Simulation summary

According to GW (G0W0@r²SCAN), C10H6S2 (P-1) (at 0.5 GPa) has a theoretical energy gap of 4.4 eV. According to ωB97X, Al2Li4S5Sc2Se3 (#1) has a theoretical energy gap of 8.4 eV. According to PBEsol0, BCdCl2O3TlZn (#146) (pressure: 0.5 GPa) has a theoretical energy gap of 5.1 eV. According to B1WC, BaMgSr2Te4 (#10) has a theoretical energy gap of 2.2 eV. At the CAM-B3LYP level, C16H11ClO (P1) (-0.5% biaxial strain in the (001) plane) shows a theoretical energy gap of 5.8 eV. At the DFT (LDA) level, Mo3Ru5 (#123) (fixed W5Mo3 cell) shows a theoretical energy gap of 0.0 eV. According to HSE06+D3(BJ), Sr2TeCl2 (P-3m1) (on the lattice of Ca2TeCl2) has a theoretical energy gap of 3.6 eV. At the DFT (LDA) level, VCrB2 (Amm2) shows a theoretical energy gap of 0.0 eV. According to SCAN+rVV10, SnTe3 (#123) has a theoretical energy gap of 0.0 eV. According to PBEsol+SOC, HfO2 (#141) (fixed AmO2 cell) has a theoretical energy gap of 3.8 eV. In the lab, unstrained HfO2 (phase not stated) shows a band gap of 5.78 eV. According to DFT-HSE06, AgS2Te (#31) (pressure: 4 GPa) has a theoretical energy gap of 0.0 eV. At the DFT (LDA) level, VIr5 (Cmmm) shows a theoretical energy gap of 0.0 eV. According to DFT-HSE06, AlAs2In3P2 (#156) has a theoretical energy gap of 1.2 eV. According to DFT-PBEsol, GeSi3Sn6 (#160) (biaxially strained by +3% in the (0001) plane, cell otherwise fixed) has a theoretical energy gap of 0.0 eV. According to DFT-HSE06, O12Sn3SrTi4 (#38) (pressure: 8 GPa) has a theoretical energy gap of 2.0 eV. According to GLLB-SC, Ba2O3Zn (#71) has a theoretical energy gap of 2.9 eV. At the r²SCAN+D4+SOC level, Ag8Al3Ga3 (#6) (Pm-ordered, unlike-pair fraction 67%) shows a theoretical energy gap of 0.0 eV. At the DFT-r2SCAN level, HgInSbSe (#160) shows a theoretical energy gap of 0.0 eV. According to DFT (LDA), Ag2Ga2Y (#139) has a theoretical energy gap of 0.0 eV. According to HISS, Ti3Pd2PtIn3 (P-62m) (+3.6% uniaxial strain along [0001], other dimensions held) has a theoretical energy gap of 0.0 eV. At the r²SCAN+rVV10 level, AlCa2Pt2 (#71) (+1.5% [001] uniaxial strain) shows a theoretical energy gap of 0.0 eV. According to HSE06@PBE, CuAu-ordered AsGa2P (-1% (001) biaxial strain) has a theoretical energy gap of 1.7 eV. In experiments on unstrained GaP0.5As0.5 (alloy, F-43m), the band gap is 2.05 eV. At the rev-vdW-DF2 level, F8MgO2V2 (#12) (+1% (001) biaxial strain) shows a theoretical energy gap of 3.2 eV. At the DFT-HSE06 level, AlCr4Mo (#216) (-0.75% [110] uniaxial strain) shows a theoretical energy gap of 0.0 eV.